DFT results

r2SCAN run on Be₂LiNa₂KF₈ (P3̄, No. 147) finished: calculated minimum direct energy gap = 8.41 eV
r²SCAN+U run on Fe₃La₂Ba₃O₁₂ (P1, No. 1) (remark: the magnetic order is undecided) finished: total magnetic moment per atom = 0.30 μ_B/atom
r²SCAN+rVV10 run on SrRbBrCl₂ (P4/mbm, No. 127) finished: mass density = 3.11 g/cm³, energy relative to the most stable decomposition products = 55 meV per atom, atomization energy per atom = 3.88 eV per atom
PBE run on Ti₂CeB₆ (P6/mmm, No. 191) finished: atomic volume = 9.7 Å^3/atom